Computed values

1. gas-phase reaction TaF(OH)4 → TaF(OH)3 + OH: r2SCAN-D4//PBE0-D3(BJ) (remark: not checked against measurements) bond dissociation enthalpy at 298 K 478.0 kJ mol⁻¹
2. the gas-phase reaction Ru(C2Me2)(CO)4 → Ru(CO)4 + butyne, C2Me2: 2-butyne, butyne: 2-butyne: r2SCAN-D4//PBE0-D3(BJ) (remark: this method missed its lab check) bond dissociation enthalpy at 298 K 114.2 kJ mol⁻¹
3. the gas-phase reaction SnH2(NMe2)2 → SnH2(NMe2) + NMe2: PBE0-D3(BJ) (remark: not checked against measurements) bond dissociation enthalpy at 298 K 224.9 kJ mol⁻¹, entropy of reaction, ΔS<sub>rxn</sub> (T = 298 K, P = 1 bar) 193 J/(mol K)
4. gas-phase reaction IrCp(CO)(OH2) → IrCp(CO) + H2O: CCSD(T)//PBE0-D3(BJ) (remark: not checked against measurements; a ground state's spin is unsure) bond dissociation enthalpy at 298 K 85.8 kJ mol⁻¹
5. gas-phase reaction GaCl2(NEt2) → GaCl(NEt2) + Cl: CCSD(T)//PBE0-D3(BJ) (remark: not checked against measurements) bond dissociation enthalpy at 298 K 423.3 kJ mol⁻¹
6. gas-phase reaction MoCp2H2 → MoCp2H + H: CCSD(T)//PBE0-D3(BJ) (remark: not checked against measurements) bond dissociation enthalpy at 298 K 288.7 kJ mol⁻¹
7. gas-phase reaction Ta(O)Et3 → Ta(O)Et2 + Et: PBE0-D3(BJ) bond dissociation enthalpy at 298 K 299.3 kJ mol⁻¹, entropy of reaction, ΔS<sub>rxn</sub> (T = 298 K, P = 1 bar) 174 J/(mol K)
8. gas-phase reaction La(NH2)3 → La(NH2)2 + NH2: ωB97M-V//PBE0-D3(BJ) (remark: not checked against measurements) bond dissociation enthalpy at 298 K 399.5 kJ mol⁻¹, Gibbs energy change on reaction at 298 K and 1 bar 351 kJ mol⁻¹, Gibbs energy change on reaction at 500 K and 1 bar 317 kJ mol⁻¹, Gibbs energy change on reaction at 700 K and 1 bar 284 kJ mol⁻¹